Simulation summary

[HSE06] Fe2Ir5Ni2, (001) film, about 11 Å thick (on the ordered crystal's own axes), with Cu for the outermost Fe (remark: doubtful): E_vac − E_F = 4.9 eV
[PBEsol] MgZn7S5Se3 (Cm), S-site As (site 3 of 5), 1 in 10: energy of substitution = 2.3 eV
[MS-B86bl] ZrPd5In4 intermetallic (P4/mmm), (1 1 0) face, 9.4 Å film (remark: doubtful): density of states within about 0.2 eV of the Fermi energy = 0.437 states/eV per atom
[r2SCAN+rVV10] platinum palladium sulfide (PtPdS4) (C2/m): density of states within about 0.4 eV of the Fermi energy = 0.162 states/eV per atom